DFT results

We ran r²SCAN and r²SCAN+rVV10 on AgIn5Se8 (P-42m) (remark: signs depend on the cell's orientation) and found that its ions' part of the Pockels coefficient (r41) is 1.21 pm/V and its ions' part of the Pockels coefficient (r63) is 1.13 pm/V.
When TlP5 (Pmc21) is calculated with DFT-r2SCAN, the powder d is 50.1 pm/V, the largest d with pump and harmonic polarised alike is 87.0 pm/V and the Miller ratio is 0.065 pm/V.